Computed values

- ScAl5N6 in P3m1, +3% biaxial strain in the (0001) plane: r²SCAN strain energy per atom 22.96 meV/atom, mean in-plane normal stress in the tension-positive convention 10.67 GPa
- zirconium monosilicide (ZrSi) in Fm-3m: r²SCAN density 5.025 g/cm³, average nearest-neighbor distance 2.701 Å, lattice parameter a 5.403 Å, min. NN distance for Zr 2.701 Å; vs measured: ZrSi (B27 orthorhombic, Pnma): density 5.56 g/cm³